## the gas-phase protolysis GeCl4 + CH3SH → GeCl3SCH3 + HCl
ωB97X-D3(BJ) results
r_Ge–S (new bond in product 1): 2.16 Å
Mayer bond order (MBO) of the newly formed Ge–S bond in the first product: 1.13
Hirshfeld partial charge on the Ge atom of the first product: 0.38 e
d(H–Cl) of the new bond in the second product: 1.28 Å
Mayer bond order (MBO) of the newly formed H–Cl bond in the second product: 0.99